TaNi [Pm-3m] was studied in PET-OMat-S (machine-learned potential) (remark: doubtful: the cell is unstable against strain in DFT), where its C11 equals 178.4 GPa, its C12 equals 201.7 GPa and its C44 equals 37.58 GPa.

Within SevenNet-0 (machine-learned potential), ScCo2C [P6222] is found to have a C11 of 184.0 GPa, a C12 of 131.4 GPa, a C13 of 113.9 GPa, a C33 of 186.0 GPa and a C44 of -33.32 GPa.